First-principles data

Calculations on trisilylamine adsorbed on amorphous SiO2 with 4.1 Si-CH3 per nm² (coverage 0.69 per nm², intact) with HSE06-D3//r²SCAN+rVV10 (remark: not checked against measurements; one small patch, and a learned potential made the glass) yield an adsorbate binding energy E_b (more negative = stronger binding) of -0.76 eV.
With transition-state theory on r²SCAN+rVV10, we obtain for the reaction Ru(tmm)(CO)3 → Ru(tmm)(CO)2* + CO (Ru(tmm)(CO)3 = tricarbonyl(trimethylenemethane)ruthenium) at a full inhibitor layer of pyridine (bound by pyridine + H* → C5H6N*; 1.4 per nm²), less one molecule per cell, on amorphous TiO2 with 4.1 OH per nm² (1.46 nm² cell, gas at 10 Pa) (remark: not checked against measurements; an unconfirmed saddle; one patch of a glass that a learned potential made; with estimated vibrations) a log10 A (s⁻¹), reaction from the adsorbed state, 250 °C of 12.7 and a common logarithm of the forward reaction rate coefficient (per second, from the adsorbed state) at 250 °C of -3.9.
Calculations on an interstitial O2 molecule in amorphous In-Zn oxide (In:Zn = 2:1) (at a site beside a void where it rests at charge 0 as a triplet O2 molecule, with O bonded to no metal, and O bonded to no metal) with DD-PBE0 (remark: a learned potential made the glass; not checked against measurements, and a related check on crystals missed; one site in one model) yield an effective correlation energy U_eff of 0.60 eV.
Calculations on HfCl4 adsorbed on bare In0.5Ga0.5As(110) (coverage 0.69 per nm², intact) with r²SCAN+rVV10 (remark: this method missed its lab check; the alloy is an ordered stand-in) yield an adsorbate binding energy E_b (more negative = stronger binding) of -1.25 eV.
Calculations on the dissociation of adsorbed CH3CH into adsorbed CH3 and CH on the Si-terminated (112) surface of tetragonal WSi2 with harmonic transition-state theory on optB88-vdW//rev-vdW-DF2 (remark: the same calculation in rev-vdW-DF2 missed its lab check on barriers; the surface itself rearranges) yield a base-10 logarithm of the forward reaction rate constant in s⁻¹ at 200 °C of -5.9, a base-10 logarithm of the forward reaction rate constant in s⁻¹ at 300 °C of -2.6, a base-10 logarithm of the forward reaction rate constant in s⁻¹ at 400 °C of -0.2 and a log10(k_rev/s⁻¹) at 300 °C, per site at unit coverages of -10.7.
With rev-vdW-DF2, we obtain for the reaction MoOI* → MoI* + O* on Mo(321) a d(Mo–O) at the transition state for the bond being cleaved of 2.53 Å, an imaginary frequency of the transition state (magnitude, rigid slab) of 109 cm-1, a transition-state net Bader charge of the adsorbate of -1.29 e and a change in forward activation energy on including zero-point energy of -0.02 eV.
Calculations on the reaction Si-O + HCl → Si-Cl + H-O of one molecule with one Si-O bond in OSG network (SiCOH) of composition Si22C22O33H66 with as many CH3 groups as silicon atoms (at one 1.64 Å bond picked for a low transition state, with the attacked Si bonded to O at 1.61, O at 1.64, O at 1.64 and C at 1.84 Å, and the leaving O to 2 Si at an angle of 127° to the bond, in the product) with r²SCAN+rVV10 (remark: the glass is a bond-switching model) yield a Si···O separation of the attacked centre and the leaving atom of 3.76 Å, a distance of the molecule's chlorine atom from the attacked silicon atom of 2.08 Å, a separation of the migrating hydrogen from the molecule-derived chlorine of 2.40 Å and a distance d(O–H) between the leaving and transferred atoms of 0.97 Å.
Calculations on the gas-phase reaction SiH2(NMe2)2 → SiH2(NMe2) + NMe2 with PBE0-D3(BJ) (remark: not checked against measurements) yield an enthalpy of bond dissociation at 298 K of 366.0 kJ/mol and a ΔS of reaction at T = 298 K and p = 1 bar of 195 J/(mol K).
With HSE06-D3(BJ)//r²SCAN+rVV10, we obtain for the reaction O-H* + HfI4 → O-HfI3* + HI at a full inhibitor layer of ethanol (bound by EtOH + OH* → C2H5O* + H2O; 5.9 per nm²) on amorphous HfO2 with 6.7 OH/nm² (supercell area of 1.19 nm²) (remark: not checked against measurements; one patch of a glass that a learned potential made; the separated products may be too high) a ΔE, separated reactants → separated products of -0.56 eV.
With DD-r²SCAN + one-dimensional multiphonon theory with HSE06 coupling, we obtain for substitutional Pt on the Ga site (Pt(Ga)) in InGaZnO4 (IGZO) [P2/m, No. 10] (cation-ordered cell, M = 0 μB at charge +1, M = 1 μB at charge 0) (remark: a lower electronic state was found; such values missed their lab check badly, and real capture can be far faster) a direct NMP hole capture cross section, 300 K, charge state 0 of 9.5e-17 cm².
Calculations on Ruddlesden-Popper Ba2ZrO4 ((001) film at -2% biaxial strain, space group I4/mmm) with r²SCAN+rVV10 (remark: not checked against measurements) yield an average bond length d_av of Ba of 2.851 Å, a minimum Ba bond distance d_min of 2.648 Å, an effective CN of Ba atoms of 8.8, a max. Ba displacement from ideal site of 0.09 Å, an average bond length d_av of Zr of 2.074 Å and a minimum Zr bond distance d_min of 2.049 Å.
Calculations on Al(N(CH3)2)2(CH3) adsorbed on Al-terminated γ-TiAl(110) with rev-vdW-DF2 yield a shortest bond from adsorbate Al to surface Al of 2.83 Å, a shortest interfacial Al–Ti bond, adsorbate Al to surface Ti of 2.97 Å, a shortest interfacial N–Al bond, adsorbate N to surface Al of 2.00 Å, an Al–C bond distance in the adsorbate of 1.99 Å, an Al–N bond distance in the adsorbate of 2.03 Å and a C–N bond distance in the adsorbate of 1.48 Å.
With r²SCAN+rVV10, we obtain for the ligand transfer F* + Al(CH3)3 → CH3* + AlF(CH3)2, which hands CH3 to a top Sn atom (originally bonded to 6 F) on SnF4(001) (1.65 nm² cell) (remark: not checked against measurements) an E_rxn, isolated reactants to isolated products of -2.00 eV, an E(adsorbed products) − E(separated reactants) of -3.08 eV and a desorption energy of the volatile product of 1.09 eV.
With r²SCAN+rVV10//rev-vdW-DF2, we obtain for the reaction Ru(PhEt)(chd)* → Ru(cyclo[CH2CHCHCHCHCH])(PhEt)* + H* on Ru(0001) precovered with 7.5 NH per nm² (1.59 nm² cell, PhEt: ethylbenzene, chd: 1,3-cyclohexadiene) (remark: the same calculation in rev-vdW-DF2 missed its lab check on clean surfaces' barriers) an energy barrier for the surface reaction from the adsorbed initial state of 0.72 eV.
With PBE0-D3(BJ)/SMD//B3LYP-D4 with 12 explicit outer waters, we obtain for the stepwise complex formation reaction [Co(H2O)6]²⁺ + F⁻ ⇌ [CoF(H2O)5]⁺ + H2O in aqueous medium (remark: the same calculation in ωB97M-V/SMD missed its lab check; the method's mean absolute error on like measurements is 2.2 log units) a lg K for complex formation at 25 °C of 3.1.
Calculations on gaseous Zn(NHMe)2⁻ (doublet, anion of: bis(methylamido)zinc) with ωB97X-D3(BJ) (remark: the ion is at best metastable) yield a Zn–N distance (center to ligand) of 1.927 Å and a N–Zn–N interatomic angle of 121 degrees.